Relaxed structures from a DFT study of a neutral B atom on In's site in clean InP(001)-2×4 with mixed dimers

They can include metastable forms and reference structures, such as a clean host or a free molecule. Learned potentials proposed many of the starting structures, and made any amorphous part.

A slab (BH24In81P82), relaxed in r2SCAN+rVV10 with the first 56 atoms held:
188
Lattice="16.6476 0 0 0 16.6476 0 0 0 27.5" pbc="T T F"
H 0.994 0 6
H 3.168 0 6
H 7.33 0 6
H 9.317 0 6
H 11.492 0 6
H 15.654 0 6
H 3.168 4.162 6
H 5.155 4.162 6
H 7.33 4.162 6
H 11.492 4.162 6
H 13.479 4.162 6
H 15.654 4.162 6
H 0.994 8.324 6
H 3.168 8.324 6
H 7.33 8.324 6
H 9.317 8.324 6
H 11.492 8.324 6
H 15.654 8.324 6
H 3.168 12.486 6
H 5.155 12.486 6
H 7.33 12.486 6
H 11.492 12.486 6
H 13.479 12.486 6
H 15.654 12.486 6
P 2.081 0 6.929
P 6.243 0 6.929
P 10.405 0 6.929
P 14.567 0 6.929
P 2.081 4.162 6.929
P 6.243 4.162 6.929
P 10.405 4.162 6.929
P 14.567 4.162 6.929
P 2.081 8.324 6.929
P 6.243 8.324 6.929
P 10.405 8.324 6.929
P 14.567 8.324 6.929
P 2.081 12.486 6.929
P 6.243 12.486 6.929
P 10.405 12.486 6.929
P 14.567 12.486 6.929
In 2.081 2.081 8.4
In 6.243 2.081 8.4
In 10.405 2.081 8.4
In 14.567 2.081 8.4
In 2.081 6.243 8.4
In 6.243 6.243 8.4
In 10.405 6.243 8.4
In 14.567 6.243 8.4
In 2.081 10.405 8.4
In 6.243 10.405 8.4
In 10.405 10.405 8.4
In 14.567 10.405 8.4
In 2.081 14.567 8.4
In 6.243 14.567 8.4
In 10.405 14.567 8.4
In 14.567 14.567 8.4
P 4.173 2.039 9.875
P 12.515 2.04 9.877
P 0.021 2.092 9.868
P 8.344 2.105 9.868
P 0.02 6.214 9.868
P 8.344 6.213 9.868
P 4.175 6.278 9.877
P 12.514 6.277 9.879
P 0.02 10.434 9.87
P 4.173 10.37 9.876
P 8.344 10.438 9.868
P 12.516 10.371 9.877
P 8.344 14.541 9.868
P 0.021 14.551 9.87
P 4.173 14.609 9.877
P 12.515 14.608 9.878
In 8.369 -0.002 11.319
In 0.094 4.149 11.347
In 4.178 4.156 11.308
In 12.561 4.156 11.309
In 0.045 8.323 11.315
In 8.369 8.326 11.309
In 4.175 12.49 11.307
In 12.563 12.491 11.309
In 0.046 16.645 11.342
In 4.223 0.001 11.406
In 12.612 0.002 11.405
In 8.419 4.158 11.363
In 4.224 8.325 11.395
In 12.612 8.325 11.394
In 0.094 12.496 11.354
In 8.419 12.491 11.368
P 6.316 0 12.836
P 10.471 0.001 12.792
P 2.129 4.148 12.839
P 6.281 4.149 12.753
P 10.505 4.149 12.799
P 14.657 4.148 12.797
P 2.103 8.316 12.836
P 6.316 8.332 12.823
P 10.47 8.332 12.777
P 2.131 12.499 12.847
P 6.277 12.495 12.753
P 10.509 12.495 12.8
P 14.656 12.499 12.804
P 2.11 0 12.863
P 14.677 0.001 12.904
P 14.682 8.317 12.879
In 6.286 6.215 14.232
In 10.494 6.243 14.233
In 2.089 2.093 14.345
In 6.306 2.104 14.27
In 10.473 2.077 14.271
In 14.69 2.119 14.344
In 2.07 6.22 14.313
In 14.709 6.196 14.312
In 2.079 10.413 14.303
In 6.299 10.44 14.25
In 10.48 10.413 14.251
In 14.7 10.44 14.303
In 6.29 14.542 14.265
In 14.683 14.535 14.348
In 2.098 14.559 14.35
In 10.49 14.569 14.266
P 8.39 6.209 15.644
P 4.217 2.12 15.74
P 8.39 2.102 15.725
P 12.563 2.118 15.74
P 4.193 6.193 15.691
P 12.588 6.194 15.691
P 4.196 10.441 15.698
P 12.584 10.44 15.698
P 8.39 10.487 15.69
P 8.39 14.536 15.692
P 4.216 14.536 15.76
P 12.566 14.537 15.76
P 0.066 2.126 15.929
P 0.066 6.214 15.919
P 0.066 10.399 15.893
P 0.067 14.554 15.926
In 8.387 8.336 17.025
In 4.118 8.314 17.064
In 12.674 8.313 17.066
In 8.387 16.624 17.131
In 4.2 0.017 17.152
In 12.594 0.017 17.153
In 8.394 4.19 17.192
In 8.394 12.521 17.247
In 4.247 4.176 17.252
In 12.524 4.176 17.25
In 4.265 12.457 17.252
In 12.506 12.458 17.251
In 0.064 0.022 17.403
In 0.064 8.311 17.411
In 0.071 12.459 17.427
In 0.07 4.178 17.514
P 6.26 8.27 18.378
P 10.523 8.271 18.369
P 6.303 16.583 18.567
P 10.482 16.584 18.558
P 6.375 4.231 18.73
P 10.405 4.231 18.737
P 6.361 12.493 18.773
P 10.418 12.494 18.779
P 2.212 0.066 18.858
P 14.573 0.065 18.869
P 14.51 4.177 18.946
P 2.225 8.301 18.85
P 14.559 8.3 18.86
P 2.216 12.431 18.901
P 14.563 12.43 18.891
P 2.27 4.178 18.955
In 3.246 14.589 19.843
In 13.535 14.584 19.844
In 3.404 10.339 19.944
In 13.378 10.342 19.943
In 3.468 2.087 20.005
In 13.313 2.088 20.004
In 3.486 6.284 19.951
In 13.296 6.28 19.951
In 6.354 10.225 20.004
In 10.43 10.221 20.001
In 6.467 2.023 20.056
In 10.314 2.019 20.055
In 6.454 6.42 20.178
In 10.33 6.424 20.176
In 6.058 14.602 20.318
In 10.723 14.608 20.316
B 8.391 7.469 20.94
P 8.392 9.277 21.327
In 8.389 15.79 21.366
P 8.391 1.672 21.712

A slab (BH24In81P82), relaxed in r2SCAN+rVV10 with the first 56 atoms held:
188
Lattice="16.6476 0 0 0 16.6476 0 0 0 27.5" pbc="T T F"
H 0.994 0 6
H 3.168 0 6
H 7.33 0 6
H 9.317 0 6
H 11.492 0 6
H 15.654 0 6
H 3.168 4.162 6
H 5.155 4.162 6
H 7.33 4.162 6
H 11.492 4.162 6
H 13.479 4.162 6
H 15.654 4.162 6
H 0.994 8.324 6
H 3.168 8.324 6
H 7.33 8.324 6
H 9.317 8.324 6
H 11.492 8.324 6
H 15.654 8.324 6
H 3.168 12.486 6
H 5.155 12.486 6
H 7.33 12.486 6
H 11.492 12.486 6
H 13.479 12.486 6
H 15.654 12.486 6
P 2.081 0 6.929
P 6.243 0 6.929
P 10.405 0 6.929
P 14.567 0 6.929
P 2.081 4.162 6.929
P 6.243 4.162 6.929
P 10.405 4.162 6.929
P 14.567 4.162 6.929
P 2.081 8.324 6.929
P 6.243 8.324 6.929
P 10.405 8.324 6.929
P 14.567 8.324 6.929
P 2.081 12.486 6.929
P 6.243 12.486 6.929
P 10.405 12.486 6.929
P 14.567 12.486 6.929
In 2.081 2.081 8.4
In 6.243 2.081 8.4
In 10.405 2.081 8.4
In 14.567 2.081 8.4
In 2.081 6.243 8.4
In 6.243 6.243 8.4
In 10.405 6.243 8.4
In 14.567 6.243 8.4
In 2.081 10.405 8.4
In 6.243 10.405 8.4
In 10.405 10.405 8.4
In 14.567 10.405 8.4
In 2.081 14.567 8.4
In 6.243 14.567 8.4
In 10.405 14.567 8.4
In 14.567 14.567 8.4
P 4.175 2.045 9.879
P 12.51 2.048 9.88
P 0.028 2.108 9.878
P 8.343 2.112 9.874
P 0.021 6.205 9.865
P 8.344 6.206 9.865
P 4.176 6.272 9.876
P 12.511 6.273 9.876
P 0.022 10.426 9.872
P 4.174 10.365 9.874
P 8.344 10.433 9.868
P 12.513 10.37 9.877
P 0.021 14.549 9.864
P 8.344 14.544 9.865
P 4.176 14.608 9.875
P 12.511 14.612 9.875
In 0.064 -0.001 11.329
In 8.364 0 11.319
In 4.182 4.159 11.32
In 12.547 4.162 11.322
In 0.045 8.308 11.312
In 8.366 8.315 11.303
In 0.098 12.494 11.348
In 4.179 12.485 11.302
In 12.557 12.494 11.303
In 4.231 0.003 11.401
In 12.596 0.005 11.402
In 0.115 4.164 11.375
In 8.413 4.164 11.377
In 4.225 8.319 11.391
In 12.603 8.319 11.388
In 8.418 12.493 11.359
P 6.283 12.491 12.746
P 6.316 -0.001 12.842
P 10.456 0.005 12.801
P 6.279 4.163 12.78
P 10.491 4.169 12.828
P 14.653 4.16 12.794
P 2.106 8.293 12.827
P 6.317 8.31 12.817
P 10.463 8.319 12.775
P 2.137 12.498 12.837
P 10.503 12.498 12.797
P 14.651 12.5 12.785
P 14.681 0.012 12.863
P 2.156 4.175 12.882
P 14.674 8.311 12.864
P 2.126 16.621 12.86
In 6.316 10.425 14.225
In 10.475 10.406 14.232
In 2.105 2.072 14.323
In 6.32 2.103 14.277
In 10.456 2.083 14.285
In 14.692 2.113 14.311
In 6.264 6.225 14.275
In 14.684 6.204 14.314
In 10.467 6.261 14.278
In 2.056 10.398 14.268
In 14.693 10.435 14.275
In 6.269 14.534 14.264
In 10.473 14.566 14.273
In 14.703 14.554 14.3
In 2.125 6.251 14.383
In 2.134 14.538 14.373
P 4.192 10.409 15.623
P 4.224 2.077 15.731
P 12.573 2.124 15.712
P 8.356 6.236 15.713
P 12.57 6.213 15.725
P 8.395 10.446 15.682
P 12.576 10.438 15.673
P 8.36 14.532 15.698
P 12.59 14.581 15.7
P 8.384 2.124 15.763
P 4.236 6.27 15.83
P 0.051 10.416 15.85
P 4.243 14.455 15.815
P 0.07 2.087 15.882
P 0.053 6.215 15.899
P 0.068 14.558 15.891
In 12.622 0.033 17.132
In 8.366 8.35 17.113
In 12.623 8.348 17.091
In 8.384 16.623 17.142
In 4.255 4.127 17.238
In 12.511 4.155 17.243
In 4.196 8.453 17.202
In 8.359 12.488 17.213
In 12.569 12.499 17.157
In 4.243 16.622 17.152
In 8.376 4.212 17.259
In 4.258 12.308 17.282
In 0.082 0.003 17.388
In 0.047 4.14 17.428
In 0.067 8.331 17.358
In 0.103 12.474 17.399
P 10.498 8.258 18.475
P 10.508 16.601 18.531
P 10.464 12.633 18.613
P 6.321 16.47 18.608
P 6.319 8.63 18.666
P 2.237 0.029 18.843
P 6.327 4.231 18.76
P 10.425 4.233 18.76
P 14.569 8.392 18.826
P 2.165 8.466 18.821
P 6.375 12.078 18.832
P 14.572 12.439 18.839
P 14.591 0.069 18.851
P 2.201 4.072 18.884
P 14.542 4.117 18.898
P 2.203 12.341 18.871
B 6.894 10.293 19.501
In 3.125 6.304 19.683
In 3.234 14.492 19.722
In 13.517 6.282 19.822
In 10.331 10.417 19.811
In 13.552 14.581 19.803
In 3.461 2.038 20.02
In 6.464 1.976 20.038
In 10.281 2.007 20.038
In 13.309 2.06 20.031
In 13.326 10.412 19.968
In 5.902 6.379 20.303
In 10.699 6.353 20.313
In 6.045 14.349 20.328
In 10.745 14.635 20.292
In 3.393 10.375 20.425
P 8.069 10.153 21.011
In 8.274 7.574 21.149
In 8.34 15.702 21.301
P 8.372 1.591 21.695

A slab (BH24In81P82), relaxed in r2SCAN+rVV10 with the first 56 atoms held:
188
Lattice="16.6476 0 0 0 16.6476 0 0 0 27.5" pbc="T T F"
H 0.994 0 6
H 3.168 0 6
H 7.33 0 6
H 9.317 0 6
H 11.492 0 6
H 15.654 0 6
H 3.168 4.162 6
H 5.155 4.162 6
H 7.33 4.162 6
H 11.492 4.162 6
H 13.479 4.162 6
H 15.654 4.162 6
H 0.994 8.324 6
H 3.168 8.324 6
H 7.33 8.324 6
H 9.317 8.324 6
H 11.492 8.324 6
H 15.654 8.324 6
H 3.168 12.486 6
H 5.155 12.486 6
H 7.33 12.486 6
H 11.492 12.486 6
H 13.479 12.486 6
H 15.654 12.486 6
P 2.081 0 6.929
P 6.243 0 6.929
P 10.405 0 6.929
P 14.567 0 6.929
P 2.081 4.162 6.929
P 6.243 4.162 6.929
P 10.405 4.162 6.929
P 14.567 4.162 6.929
P 2.081 8.324 6.929
P 6.243 8.324 6.929
P 10.405 8.324 6.929
P 14.567 8.324 6.929
P 2.081 12.486 6.929
P 6.243 12.486 6.929
P 10.405 12.486 6.929
P 14.567 12.486 6.929
In 2.081 2.081 8.4
In 6.243 2.081 8.4
In 10.405 2.081 8.4
In 14.567 2.081 8.4
In 2.081 6.243 8.4
In 6.243 6.243 8.4
In 10.405 6.243 8.4
In 14.567 6.243 8.4
In 2.081 10.405 8.4
In 6.243 10.405 8.4
In 10.405 10.405 8.4
In 14.567 10.405 8.4
In 2.081 14.567 8.4
In 6.243 14.567 8.4
In 10.405 14.567 8.4
In 14.567 14.567 8.4
P 4.173 2.038 9.873
P 12.516 2.035 9.877
P 0.019 2.093 9.867
P 8.345 2.104 9.867
P 0.019 6.218 9.866
P 8.345 6.215 9.866
P 4.175 6.282 9.876
P 12.514 6.278 9.88
P 0.019 10.439 9.868
P 4.173 10.377 9.874
P 8.345 10.442 9.866
P 12.515 10.377 9.877
P 0.021 14.538 9.871
P 8.345 14.538 9.868
P 4.175 14.604 9.88
P 12.513 14.6 9.888
In 0.087 4.153 11.344
In 4.178 4.157 11.3
In 12.567 4.152 11.305
In 0.037 8.33 11.31
In 8.374 8.329 11.302
In 4.176 12.488 11.319
In 12.554 12.484 11.332
In 0.046 16.637 11.329
In 8.376 16.643 11.316
In 4.228 0 11.403
In 12.606 -0.001 11.412
In 8.427 4.16 11.358
In 4.223 8.333 11.389
In 12.612 8.332 11.39
In 0.089 12.489 11.371
In 8.423 12.491 11.372
P 6.285 4.152 12.738
P 6.323 0.002 12.829
P 10.465 0.004 12.805
P 10.513 4.146 12.794
P 2.128 4.152 12.825
P 14.656 4.158 12.802
P 2.098 8.333 12.822
P 6.319 8.347 12.809
P 10.472 8.341 12.773
P 6.284 12.493 12.764
P 10.495 12.478 12.83
P 14.649 12.48 12.826
P 2.109 16.645 12.849
P 14.679 8.32 12.879
P 2.132 12.497 12.862
P 14.683 16.63 12.894
In 6.287 6.226 14.203
In 10.525 6.246 14.213
In 2.095 2.093 14.321
In 6.327 2.108 14.254
In 10.464 2.087 14.286
In 14.714 2.105 14.317
In 2.059 6.234 14.282
In 14.695 6.21 14.323
In 2.071 10.408 14.319
In 6.32 10.438 14.261
In 10.45 10.391 14.292
In 14.682 10.419 14.337
In 6.291 14.548 14.264
In 10.484 14.569 14.279
In 14.677 14.526 14.358
In 2.086 14.569 14.352
P 4.186 6.218 15.642
P 8.407 6.223 15.59
P 4.23 2.119 15.704
P 12.59 2.077 15.7
P 12.584 6.212 15.72
P 12.557 10.406 15.733
P 4.21 10.459 15.699
P 8.38 14.548 15.703
P 8.379 2.146 15.752
P 8.368 10.434 15.767
P 12.56 14.507 15.769
P 4.211 14.568 15.751
P 0.086 2.121 15.912
P 0.071 6.224 15.904
P 0.062 10.393 15.916
P 0.062 14.553 15.935
In 4.14 8.328 17.034
In 8.377 0.002 17.132
In 8.385 8.253 17.089
In 12.604 16.644 17.143
In 4.22 0.042 17.152
In 12.584 4.129 17.194
In 4.283 4.185 17.176
In 8.408 4.269 17.198
In 12.603 8.31 17.155
In 4.24 12.493 17.233
In 12.493 12.43 17.276
In 8.377 12.531 17.255
In 0.064 0.028 17.402
In 0.051 8.296 17.43
In 0.024 12.46 17.45
In 0.124 4.183 17.478
P 6.233 8.018 18.473
P 10.47 8.174 18.534
P 10.486 16.553 18.538
P 6.309 0.086 18.589
P 10.477 4.175 18.648
P 6.353 4.562 18.719
P 6.321 12.488 18.74
P 2.26 8.298 18.844
P 10.397 12.473 18.797
P 14.575 0.044 18.864
P 2.221 0.097 18.853
P 14.575 4.122 18.897
P 2.332 4.222 18.919
P 14.547 8.343 18.89
P 14.529 12.385 18.922
P 2.197 12.455 18.892
B 6.112 6.363 19.573
In 3.702 6.308 19.747
In 3.241 14.61 19.828
In 13.528 14.561 19.832
In 13.439 6.231 19.889
In 3.394 10.366 19.911
In 10.325 2.008 19.992
In 3.485 2.129 19.958
In 13.329 2.073 19.996
In 6.314 10.207 20.009
In 10.123 10.213 20.021
In 6.456 2.247 20.064
In 13.237 10.333 20.074
In 10.563 6.19 20.32
In 6.053 14.645 20.284
In 10.713 14.605 20.327
In 7.924 7.123 20.921
In 8.375 15.857 21.321
P 8.189 9.634 21.605
P 8.406 1.75 21.664

A slab (BH24In81P82), relaxed in r2SCAN+rVV10 with the first 56 atoms held:
188
Lattice="16.6476 0 0 0 16.6476 0 0 0 27.5" pbc="T T F"
H 0.994 0 6
H 3.168 0 6
H 7.33 0 6
H 9.317 0 6
H 11.492 0 6
H 15.654 0 6
H 3.168 4.162 6
H 5.155 4.162 6
H 7.33 4.162 6
H 11.492 4.162 6
H 13.479 4.162 6
H 15.654 4.162 6
H 0.994 8.324 6
H 3.168 8.324 6
H 7.33 8.324 6
H 9.317 8.324 6
H 11.492 8.324 6
H 15.654 8.324 6
H 3.168 12.486 6
H 5.155 12.486 6
H 7.33 12.486 6
H 11.492 12.486 6
H 13.479 12.486 6
H 15.654 12.486 6
P 2.081 0 6.929
P 6.243 0 6.929
P 10.405 0 6.929
P 14.567 0 6.929
P 2.081 4.162 6.929
P 6.243 4.162 6.929
P 10.405 4.162 6.929
P 14.567 4.162 6.929
P 2.081 8.324 6.929
P 6.243 8.324 6.929
P 10.405 8.324 6.929
P 14.567 8.324 6.929
P 2.081 12.486 6.929
P 6.243 12.486 6.929
P 10.405 12.486 6.929
P 14.567 12.486 6.929
In 2.081 2.081 8.4
In 6.243 2.081 8.4
In 10.405 2.081 8.4
In 14.567 2.081 8.4
In 2.081 6.243 8.4
In 6.243 6.243 8.4
In 10.405 6.243 8.4
In 14.567 6.243 8.4
In 2.081 10.405 8.4
In 6.243 10.405 8.4
In 10.405 10.405 8.4
In 14.567 10.405 8.4
In 2.081 14.567 8.4
In 6.243 14.567 8.4
In 10.405 14.567 8.4
In 14.567 14.567 8.4
P 4.173 2.037 9.873
P 12.514 2.036 9.876
P 0.02 2.096 9.869
P 8.346 2.1 9.866
P 0.019 6.216 9.865
P 8.345 6.214 9.867
P 4.176 6.28 9.876
P 12.513 6.278 9.88
P 0.02 10.437 9.869
P 4.173 10.377 9.874
P 8.345 10.446 9.866
P 12.514 10.377 9.876
P 0.019 14.539 9.871
P 8.343 14.538 9.871
P 4.173 14.603 9.881
P 12.517 14.603 9.887
In 0.09 4.157 11.349
In 4.18 4.155 11.3
In 12.558 4.152 11.306
In 0.042 8.326 11.309
In 8.38 8.334 11.298
In 4.174 12.487 11.321
In 12.568 12.486 11.327
In 0.039 16.639 11.328
In 8.367 16.642 11.321
In 4.22 -0.001 11.404
In 12.614 0.001 11.411
In 8.432 4.154 11.354
In 4.229 8.332 11.387
In 12.606 8.333 11.389
In 0.092 12.489 11.369
In 8.416 12.492 11.378
P 6.292 4.137 12.733
P 10.467 0.002 12.793
P 14.65 4.149 12.796
P 2.132 4.157 12.831
P 10.508 4.152 12.805
P 2.105 8.328 12.82
P 10.47 8.335 12.78
P 6.328 8.353 12.804
P 6.275 12.492 12.772
P 10.505 12.488 12.813
P 14.66 12.476 12.832
P 2.099 16.641 12.848
P 6.31 16.645 12.837
P 14.677 8.328 12.867
P 2.13 12.491 12.864
P 14.685 16.644 12.905
In 6.328 6.222 14.173
In 10.506 6.247 14.239
In 2.064 2.09 14.317
In 6.304 2.103 14.266
In 10.465 2.078 14.276
In 14.708 2.118 14.342
In 2.084 6.239 14.293
In 14.674 6.212 14.292
In 2.067 10.399 14.319
In 6.309 10.435 14.272
In 10.472 10.406 14.27
In 14.707 10.412 14.345
In 6.269 14.546 14.278
In 10.488 14.571 14.269
In 14.689 14.53 14.354
In 2.085 14.565 14.353
P 4.245 6.209 15.622
P 8.393 6.223 15.637
P 4.188 2.113 15.705
P 8.378 2.116 15.734
P 12.575 2.093 15.716
P 12.582 6.218 15.72
P 4.191 10.428 15.711
P 12.573 10.412 15.721
P 8.39 10.464 15.731
P 8.38 14.549 15.687
P 12.567 14.522 15.753
P 4.192 14.557 15.773
P 0.08 2.146 15.942
P 0.051 6.229 15.853
P 0.08 10.364 15.942
P 0.066 14.549 15.941
In 4.267 8.282 17.048
In 12.599 0.001 17.143
In 8.417 8.307 17.076
In 12.631 8.32 17.148
In 8.381 16.631 17.134
In 4.171 0.047 17.166
In 4.319 4.193 17.157
In 8.393 4.218 17.194
In 12.556 4.15 17.212
In 12.516 12.445 17.249
In 4.211 12.462 17.245
In 8.392 12.539 17.243
In 0.085 0.029 17.406
In 0.076 8.241 17.443
In 0.097 4.247 17.48
In 0.072 12.45 17.454
P 10.494 8.22 18.515
P 6.323 8.294 18.504
P 10.484 16.554 18.545
P 6.282 16.612 18.572
P 10.442 4.177 18.674
P 6.34 4.259 18.706
P 6.316 12.577 18.72
P 2.328 7.978 18.831
P 10.424 12.483 18.76
P 14.58 0.046 18.854
P 2.209 0.165 18.883
P 14.548 4.16 18.911
P 2.343 4.543 18.886
P 14.561 8.323 18.899
P 2.212 12.353 18.927
P 14.551 12.402 18.9
B 3.068 6.27 19.264
In 3.2 14.599 19.82
In 13.541 14.565 19.831
In 13.36 6.252 19.925
In 10.368 1.996 20.024
In 6.594 2.066 19.99
In 13.35 2.077 19.976
In 3.519 2.282 20.042
In 3.491 10.189 19.992
In 10.24 10.251 20.04
In 13.29 10.349 20.03
In 6.501 10.382 19.993
In 5.388 6.336 20.051
In 10.435 6.25 20.27
In 6.019 14.64 20.326
In 10.729 14.583 20.306
In 7.883 7.31 21.188
In 8.397 15.779 21.342
P 8.444 1.673 21.687
P 8.304 9.844 21.67

A slab (BH24In81P82), relaxed in r2SCAN+rVV10 with the first 56 atoms held:
188
Lattice="16.6476 0 0 0 16.6476 0 0 0 27.5" pbc="T T F"
H 0.994 0 6
H 3.168 0 6
H 7.33 0 6
H 9.317 0 6
H 11.492 0 6
H 15.654 0 6
H 3.168 4.162 6
H 5.155 4.162 6
H 7.33 4.162 6
H 11.492 4.162 6
H 13.479 4.162 6
H 15.654 4.162 6
H 0.994 8.324 6
H 3.168 8.324 6
H 7.33 8.324 6
H 9.317 8.324 6
H 11.492 8.324 6
H 15.654 8.324 6
H 3.168 12.486 6
H 5.155 12.486 6
H 7.33 12.486 6
H 11.492 12.486 6
H 13.479 12.486 6
H 15.654 12.486 6
P 2.081 0 6.929
P 6.243 0 6.929
P 10.405 0 6.929
P 14.567 0 6.929
P 2.081 4.162 6.929
P 6.243 4.162 6.929
P 10.405 4.162 6.929
P 14.567 4.162 6.929
P 2.081 8.324 6.929
P 6.243 8.324 6.929
P 10.405 8.324 6.929
P 14.567 8.324 6.929
P 2.081 12.486 6.929
P 6.243 12.486 6.929
P 10.405 12.486 6.929
P 14.567 12.486 6.929
In 2.081 2.081 8.4
In 6.243 2.081 8.4
In 10.405 2.081 8.4
In 14.567 2.081 8.4
In 2.081 6.243 8.4
In 6.243 6.243 8.4
In 10.405 6.243 8.4
In 14.567 6.243 8.4
In 2.081 10.405 8.4
In 6.243 10.405 8.4
In 10.405 10.405 8.4
In 14.567 10.405 8.4
In 2.081 14.567 8.4
In 6.243 14.567 8.4
In 10.405 14.567 8.4
In 14.567 14.567 8.4
P 0.021 2.105 9.866
P 4.181 2.06 9.888
P 8.344 2.116 9.87
P 12.509 2.06 9.889
P 0.02 6.215 9.862
P 8.344 6.21 9.861
P 4.177 6.274 9.875
P 12.512 6.275 9.875
P 0.02 10.428 9.866
P 4.175 10.371 9.874
P 8.344 10.438 9.862
P 12.514 10.372 9.874
P 0.02 14.539 9.861
P 8.344 14.533 9.868
P 4.183 14.59 9.887
P 12.508 14.591 9.888
In 8.369 -0.001 11.302
In 4.212 4.178 11.341
In 12.529 4.178 11.341
In 0.045 8.319 11.31
In 8.369 8.323 11.293
In 0.095 12.485 11.349
In 4.211 12.47 11.336
In 12.53 12.47 11.336
In 0.045 16.644 11.309
In 4.233 0.001 11.391
In 12.603 0.002 11.39
In 0.096 4.163 11.352
In 8.419 4.168 11.371
In 4.228 8.323 11.383
In 12.607 8.324 11.383
In 8.419 12.484 11.37
P 6.324 0.006 12.823
P 10.462 0.006 12.777
P 2.14 4.164 12.839
P 6.319 4.209 12.812
P 14.649 4.165 12.795
P 2.109 8.312 12.819
P 6.318 8.329 12.801
P 10.467 8.329 12.756
P 6.315 12.437 12.806
P 10.472 12.438 12.85
P 2.139 12.492 12.835
P 14.648 12.493 12.791
P 2.105 16.637 12.822
P 10.469 4.209 12.855
P 14.677 8.314 12.863
P 14.682 16.638 12.866
In 6.3 14.539 14.238
In 10.48 14.566 14.238
In 2.085 2.077 14.293
In 6.331 2.112 14.256
In 10.449 2.086 14.255
In 14.696 2.105 14.293
In 2.098 6.238 14.317
In 14.684 6.213 14.316
In 6.36 6.29 14.312
In 10.423 6.317 14.31
In 10.402 10.338 14.318
In 2.1 10.403 14.283
In 6.38 10.364 14.32
In 14.681 10.431 14.282
In 14.698 14.536 14.321
In 2.082 14.561 14.321
P 4.209 2.087 15.677
P 12.572 2.086 15.677
P 8.391 2.177 15.738
P 4.224 6.201 15.703
P 12.558 6.202 15.703
P 4.222 10.437 15.671
P 12.56 10.437 15.67
P 8.39 14.489 15.668
P 4.206 14.552 15.705
P 12.574 14.554 15.705
P 0.067 10.429 15.834
P 0.067 2.093 15.873
P 0.067 6.215 15.884
P 8.392 6.605 15.867
P 8.392 10.074 15.91
P 0.066 14.54 15.916
B 8.391 8.32 17.014
In 4.19 0.011 17.12
In 12.605 0.012 17.12
In 4.382 8.333 17.06
In 12.413 8.334 17.061
In 8.388 16.624 17.091
In 4.244 4.123 17.184
In 12.527 4.123 17.182
In 8.394 4.35 17.163
In 8.394 12.395 17.161
In 4.248 12.48 17.181
In 12.522 12.481 17.179
In 0.064 8.346 17.313
In 0.064 0.012 17.379
In 0.071 4.147 17.425
In 0.071 12.443 17.427
P 6.714 8.285 18.178
P 10.074 8.287 18.173
P 6.299 16.578 18.523
P 10.487 16.579 18.514
P 6.355 4.183 18.651
P 10.426 4.184 18.659
P 2.275 8.385 18.7
P 14.51 8.383 18.71
P 6.35 12.541 18.651
P 10.429 12.542 18.66
P 2.212 0.054 18.834
P 14.574 0.052 18.843
P 2.237 4.114 18.875
P 14.543 4.113 18.864
P 2.242 12.405 18.876
P 14.538 12.404 18.866
In 3.322 6.296 19.687
In 13.459 6.291 19.688
In 6.556 10.281 19.842
In 10.228 10.278 19.843
In 3.256 14.571 19.804
In 13.526 14.566 19.804
In 3.552 10.33 19.857
In 13.231 10.332 19.856
In 6.491 2.009 20.006
In 10.293 2.005 20.005
In 3.48 2.063 19.987
In 13.303 2.066 19.986
In 6.165 6.374 20.034
In 10.617 6.379 20.034
In 6.07 14.589 20.263
In 10.713 14.596 20.261
In 8.39 7.528 21.26
In 8.39 15.77 21.325
P 8.391 10.053 21.609
P 8.392 1.658 21.679
